First-principles data

crystal; symmetry; case; theory; result
monoclinic Si₃CSn₂; Cm; neutral C vacancy, simulation box of 36 atoms; r2SCAN; mean density of states in a window of roughly ±0.4 eV centred on E_F 0.139 states/eV per atom
hexagonal Sc₅Ir₃; P6₃/mcm; neutral Sc vacancy (3-fold site), simulation box of 32 atoms; HSE06; mean density of states in a window of roughly ±0.4 eV centred on E_F 0.559 states/eV per atom
monoclinic Sc₄AgAuHgAl; C2/m; -; HSE06; "mean density of states in a window of roughly ±0.4 eV centred on E_F 0.523 states/eV per atom; mixing enthalpy with respect to R3̄m Sc₄Ag₂HgAl and R3̄m Sc₄Au₂HgAl -3.241 meV per atom"
NaCd4As3; R-3m; Mg substituting for Cd (3-fold site), 1 in 16; PBEsol; mean density of states in a window of roughly ±0.4 eV centred on E_F 0.081 states/eV per atom
monoclinic Zr₁₀CrSb₄As; C2; -; MGGAC; mean density of states in a window of roughly ±0.4 eV centred on E_F 0.782 states/eV per atom
monoclinic Sc₅Cu₂; C2/c; -; OFR2; mean density of states in a window of roughly ±0.4 eV centred on E_F 0.985 states/eV per atom
Ti2MoC2Si; P3m1; Ge substituting for Si (6-fold site), 1 in 8; PBEsol; mean density of states in a window of roughly ±0.4 eV centred on E_F 0.403 states/eV per atom
trigonal PdAg₅Sn₂; P3m1; -; HSE06; mean density of states in a window of roughly ±0.4 eV centred on E_F 0.289 states/eV per atom
tetragonal NbMoNi₂Al₄; P4̄m2; -; r2SCAN+rVV10; mean density of states in a window of roughly ±0.4 eV centred on E_F 0.814 states/eV per atom
trigonal NiAuSnSb; P3m1; substitutional As on the Sn site, sublattice concentration 1/9; PBEsol; mean density of states in a window of roughly ±0.4 eV centred on E_F 0.449 states/eV per atom
tetragonal Mg₂Pd₅P₂; P4/mmm; substitutional Au on the Pd site (14-fold site), sublattice concentration 1/20; optB88-vdW; mean density of states in a window of roughly ±0.4 eV centred on E_F 0.233 states/eV per atom
NaTi15Al8N8; P3m1; -; r2SCAN-L; mean density of states in a window of roughly ±0.4 eV centred on E_F 0.440 states/eV per atom
cubic K₂HfTaO₆; Fm3̄m; neutral K vacancy, simulation box of 40 atoms; OFR2; mean density of states in a window of roughly ±0.4 eV centred on E_F 0.559 states/eV per atom
hexagonal Ba₂Au₂SnAs; P6̄m2; substitutional Ga on the As site, sublattice concentration 1/4; vdW-DF3-opt2; mean density of states in a window of roughly ±0.4 eV centred on E_F 0.593 states/eV per atom
Nb2PdSi2; P4/mbm; Hf substituting for Nb, 1 in 12; r2SCAN; mean density of states in a window of roughly ±0.4 eV centred on E_F 0.509 states/eV per atom
orthorhombic ZrTaMo₂S₈; Pmm2; substitutional W on the Mo site (site 1 of 2), sublattice concentration 1/4; r2SCAN+D3(BJ); mean density of states in a window of roughly ±0.4 eV centred on E_F 0.459 states/eV per atom